Task: estimate the MACE-MPA-0 (machine-learned potential) result for monoclinic Ta2PtNiSi2 (space group P21/m).
Answer: V/N 14 Å^3/atom